Simulation summary

Pd3Ni [I4/mmm, tetragonal] by DFT (PBEsol) -> a 3.790 Å, unit-cell edge length c 7.608 Å, ρ 11.48 g/cm3, ⟨dNN⟩ 2.680 Å, minimum interatomic distance 2.680 Å
trirutile MgTa2O6, substitutional cobalt impurity at the magnesium site, 1 in 4 by hybrid DFT (HSE06) -> a 4.729 Å, unit-cell edge length c 9.177 Å, mean dopant-site bond length (CN = 6) 2.112 Å, change in average atomic volume 0.176 %